rev-vdW-DF2 gives the Al-terminated NiAl(100) surface with one Al atom at 2.9 Å depth replaced by O (O does not stay on-site when relaxed) (remark: this method missed its lab check on pure metals; run without spin, though it may be magnetic; metastable, as a structure with a displaced host atom lies lower) a solute segregation energy (zero at the corresponding site 5.7 Å deep, negative where this site is more stable) of -1.44 eV.

PBEsol on r2SCAN geometries predicts that Fe_Ga at the (11$\bar{2}$0) prismatic stacking fault in gallium(III) nitride (GaN) (P6$_3$mc) (shift vector 1/2[1$\bar{1}$01], supercell charge 0) (remark: not checked against measurements) has a ΔE$_{seg}$ (site adjacent to the fault plane, nearest position, negative = segregation favored) of -0.136 eV.

r2SCAN predicts that Te substituting for Sb at an intrinsic stacking fault (ISF) on (111) in gallium antimonide (GaSb) (F$\bar{4}$3m) (q = +1) (remark: not checked against measurements) has a dopant segregation energy at the site closest to the fault plane, taken from the side of the polar fault with the lower dopant energy, negative values meaning segregation is favored of -0.026 eV.

r2SCAN (VASP) gives Mn substituting for Ga at an intrinsic stacking fault (ISF) on (111) in gallium(III) phosphide (GaP) (F$\bar{4}$3m) (q = -1) (remark: not checked against measurements; uncertain by about 0.005 eV from the potential step across the fault) a dopant segregation energy at the site closest to the fault plane, taken from the side of the polar fault with the lower dopant energy, negative values meaning segregation is favored of -0.026 eV.